Simulation summary

In2AlNSb2 in #119 was studied in PET-OMAD-S (machine-learned potential), where its lowest Γ-point phonon frequency excluding acoustic modes (imaginary reported as negative) equals 44.23 1/cm.